{"formula": "NbCrN2", "sg": "Pmm2", "case": "-1.2% uniaxial strain along [001]", "xc": "r2SCAN", "D(E) averaged from about 0.2 eV below to about 0.2 eV above EF [states/eV per atom]": 0.445, "average Fermi velocity [10⁵ m/s]": 2.820}
{"formula": "Fe2CoNi", "sg": "P4/mmm", "case": "+0.5% biaxial strain in the (001) plane", "xc": "PBEsol", "D(E) averaged from about 0.2 eV below to about 0.2 eV above EF [states/eV per atom]": 1.228, "near-EF spin polarization [%]": -73.43, "largest local spin magnetic moment μ_spin [Bohr magnetons]": 2.799}
{"formula": "Ni3AgMg4", "sg": "Cmmm, No. 65", "xc": "PBEsol", "D(E) averaged from about 0.2 eV below to about 0.2 eV above EF [states/eV per atom]": 0.467}
{"formula": "ZrMoS4", "sg": "P2/m, No. 10", "xc": "revPBE", "D(E) averaged from about 0.2 eV below to about 0.2 eV above EF [states/eV per atom]": 0.612}
{"formula": "CdCu4S5", "sg": "R3m", "xc": "PW91", "D(E) averaged from about 0.2 eV below to about 0.2 eV above EF [states/eV per atom]": 0.777}
{"formula": "NbMoSe2Te2", "sg": "P-6m2", "case": "+2% biaxial strain in the (0001) plane, other dimensions held", "xc": "rev-vdW-DF2", "D(E) averaged from about 0.2 eV below to about 0.2 eV above EF [states/eV per atom]": 0.581, "mean biaxial stress (tension positive) [GPa]": 3.180}
{"formula": "CsCl-type PdMg", "sg": "Pm-3m, No. 221", "xc": "PBE", "D(E) averaged from about 0.2 eV below to about 0.2 eV above EF [states/eV per atom]": 0.433}
{"formula": "Lu8Te", "sg": "P-62m, No. 189", "case": "uniaxially strained by -1% along [11-20]", "xc": "r2SCAN", "D(E) averaged from about 0.2 eV below to about 0.2 eV above EF [states/eV per atom]": 0.833, "ΔE vs. the undeformed cell [meV atom⁻¹]": 0.782, "uniaxial normal stress (compression negative) [GPa]": -0.894}